Computed values

LDA+U run on anticotunnite Li2O, Fe dopant on a Li site (Fe_Li) (3-fold site), sublattice concentration 1/16 finished: net spin moment of the cell = 3 μB, largest spin moment on one atom = 2.725 μB
DD-r²SCANH run on CsNaGeF6 (space group C2) finished: median energy of the optical transitions = 20.88 eV
DFT (PBEsol) run on (11-20)-oriented Mg1 Sr1 Zn1 surface (space group P-6m2, No. 187), 9.6 Å thick film finished: density of states within about 0.2 eV of the Fermi level = 0.941 states/eV per atom
DFT (r2SCAN) run on Ta3Nb5P8 (space group Cm) finished: density of states within about 0.4 eV of the Fermi level = 0.193 states/eV per atom
TASK run on Cl2 H2 Mo1 O3 (space group Pmn2_1, No. 31), Nb dopant on a Mo site (Nb_Mo), sublattice concentration 1/4 finished: net spin moment of the cell = 1 μB, largest spin moment on one atom = 0.628 μB
N12 run on Mo3 Se6 Te2 W1 (space group Cm, No. 8), P dopant on a Se site (P_Se) (site 6 of 6), sublattice concentration 1/12 (remark: doubtful: it includes the strain energy of another functional's geometry) finished: substitution energy = 1.13 eV
DFT (r2SCAN) run on Ge1 La4 Sb1, (001) surface slab, ~9 Å thick, indexed on the ordered crystal's axes finished: density of states within about 0.2 eV of the Fermi level = 1.327 states/eV per atom
hybrid DFT (HSE06) run on Mo2 N4 Ti1 V1 (space group P3m1, No. 156) (remark: doubtful: it includes the strain energy of another functional's geometry) finished: energy of formation = -0.85 eV per atom